We ran r2SCAN+rVV10 on initially clean a-HfO2 after O → 2 Br exchange at 5.0 O sites per nm² (surface unit cell of 1.20 nm²) (remark: a rebuilt layer, which a real surface needn't reach; one patch of a glass that a learned potential made) and found that its Q_Bader (mean) of added Br bound to 2 Hf is -0.64 e and its mean Br-Hf bond length for added Br bonded to 2 Hf is 2.763 angstrom. We ran RPBE//r2SCAN+rVV10 on the reaction OctPO3H2 → C8H18O3P* + H* (by C-H scission; OctPO3H2 = octylphosphonic acid) on bare Mo(110) surface (1.54 nm² surface unit cell) (remark: r2SCAN+rVV10 missed its lab check on barriers; crowded by its periodic images) and found that its activation energy from the adsorbed state is 1.04 eV. When interstitial C at the Σ75 (3 -4 0)/(2 -11 10) 52.2° asymmetric grain boundary in CsCl-type RuAl (MLIP stability rank 3/125 (rank 1 most stable), solute coverage 0.75 atoms/nm²) is calculated with r2SCAN (remark: not checked against measurements), the E_seg (vs. most stable site in bulk RuAl, negative = bound) is -1.48 eV. When a single Cu adatom on Cu(111) with Al in a quarter of its top layer is calculated with RPBE (remark: the same calculation in r2SCAN+rVV10 missed its lab check on metal adatoms; the added element's arrangement is assumed), the ΔE_ads from the free atom (negative = exothermic) is -2.342 eV. We ran transition-state theory on RPBE//r2SCAN+rVV10 on the etch step (*Si)SiCl3 → *SiCl + SiCl2(g) (SiCl2 leaving; once the site has reacted with 2 HCl) on Si(111) capped by a monolayer of H, one on each topmost Si (surface unit cell of 1.15 nm²) (remark: r2SCAN+rVV10 missed its lab check on barriers) and found that its decimal logarithm of the rate constant for surmounting the barrier (s⁻¹) at T = 25 °C is -10.8, its decimal logarithm of the rate constant for surmounting the barrier (s⁻¹) at T = 250 °C is -0.5 and its decimal logarithm of the rate constant for surmounting the barrier (s⁻¹) at T = 600 °C is 5.0. When an O atom (bonded to 3 In and 1 Ga; to 3 In without the defect; 3.20 Å from the defect) at an O vacancy (charge 0; the missing O was bonded to 3 In and 1 Ga; nearest metals Ga at 1.5 Å, In at 1.8 Å, In at 2.4 Å, In at 3.3 Å and Ga at 3.3 Å) in a-InGaO (In:Ga = 3:1) is calculated with r2SCAN (remark: such values missed their lab check; a learned potential made the glass), the NQCC C_Q for ¹⁷O is -2.35 MHz and the asymmetry parameter η of the electric field gradient tensor is 0.70. We ran r2SCAN on a manganese substitutional on hafnium in ordered Hf0.5Zr0.5O2 (Pc) (spin state with total moment 4 μB for defect charge -1 and 5 μB for defect charge -2) (remark: such energies were too low in their lab check) and found that its vertical PL energy, conduction band electron captured by the defect at q = -1 is 0.81 eV and its vertical photoionization energy for electron emission from charge state -2 is 3.33 eV. We ran r2SCAN+rVV10 on wurtzite ZnO with S on 2.08% of the anion sites (stress-free, Zn48O47S cell) (remark: this method missed its lab check) and found that its in-plane optical dielectric constant (perpendicular to c) is 4.43 and its high-frequency dielectric constant parallel to the c axis is 4.50. When B in place of one Sc atom 2.6 Å below the Sc-terminated ScSi(010) surface (axes c < a < b, B relaxes off the site) is calculated with RPBE on rescaled rev-vdW-DF2 geometries (remark: the same calculation in rev-vdW-DF2 missed its lab check on pure metals; metastable, as a structure with a displaced host atom lies over 1 eV lower; reference state: run without spin, though it may be magnetic), the segregation energy ΔE_seg referenced to a like site 4.8 Å beneath the surface (negative values favour this site) is 0.15 eV. When a slab model of the monoclinic ZrO2 (011) surface (P21/c, free-standing, 8 cation layers) (double-sided HCl adsorption, 3 per side per 38 Å² cell) is calculated with one-shot HSE06 on r2SCAN+rVV10 orbitals and geometries (remark: not checked against measurements), the γ_surf (mean of both faces, relative to the crystal and free HCl at 0 K) is -0.2 J m-2, the formation energy relative to monoclinic P21/c bulk and gas-phase HCl at 0 K is -65.1 meV per cation and the [E(slab + n HCl) − E(bare slab) − n E(HCl)]/n is -1.347 eV. We ran LDA on Ca-substituted polar orthorhombic HfO2 with Ca on 3.12% of cation sites and 1.56% of the O sites vacant to compensate it (in-plane lattice fixed to the polar phase's (001) plane at +1% biaxial strain, most stable orientation of this phase, one Hf31CaO63 special quasirandom structure) (remark: not checked against measurements) and found that its shortest edge length of the pseudo-cubic unit cell is 4.955 angstrom, its pseudocubic lattice parameter b_pc, with a_pc ≤ b_pc ≤ c_pc is 5.030 angstrom and its maximum pseudocubic lattice parameter is 5.237 angstrom. When oxygen diffusing interstitially in RuSi (Pm-3m) is calculated with RPBE + harmonic transition-state theory on rescaled r2SCAN geometries and vibrations (remark: not checked against measurements; most of the impurity would be trapped at vacancies, so a measured diffusivity would be lower; reaching this path from the most stable site may cost more), the log₁₀ D (D in m²/s) at 100 °C is -13.4, the log₁₀ D (D in m²/s) at 400 °C is -10.6, the log₁₀ D (D in m²/s) at 800 °C is -9.3, the activation energy for diffusion from the Arrhenius slope at 400 °C is 0.46 eV and the log₁₀[D₀/(m² s⁻¹)] at 400 °C is -7.1.